DFT results

With HSE06, we obtain for the Mg2Pb2SnS5(11-20) surface (space group R3m) (film thickness 3.9 Å) a surface energy of 0.13 J/m2.
With PBEsol, we obtain for a thin (110)-oriented layer of PdAl2 (thickness ≈ 15 Å, Si substituted for the outermost Al) a work function of 4.87 eV.
Calculations on a neutral aluminum-site vacancy in SrMgIn2Al (space group I-4m2) (supercell of 25 atoms) with LDA yield a density of states within about 0.4 eV of the Fermi level of 0.405 states/eV per atom.
With LDA, we obtain for CsPbIBr2 (space group Cmc2_1) a volume of 37.4 Å³/atom.
Calculations on the (100) surface of Cs2NiH4 (space group I4/mmm) (15.2 Å film) with HSE06 yield a surface energy of 0.19 J/m2.
Calculations on a neutral sulfur-site vacancy (site 2 of 5) in Hf2TiV2S10 (space group P-3m1) (supercell of 45 atoms) with r²SCAN+rVV10 yield a mean outward shift of the defect site's first shell of neighbours of 0.327 Å and a largest shift of a host atom of 0.348 Å.
Calculations on the Hf2CrRh(1 1 0) surface (space group P4/mmm) (film thickness 6.8 Å) with PBEsol+DMFT yield a largest lasting moment of a d shell in the paramagnet of 3.411 μB and a largest instantaneous moment of a d shell of 3.669 μB.
Calculations on V2Rh3 (space group Immm) with PBEsol (remark: without LO-TO splitting) yield a highest zone-center phonon of 262 cm-1.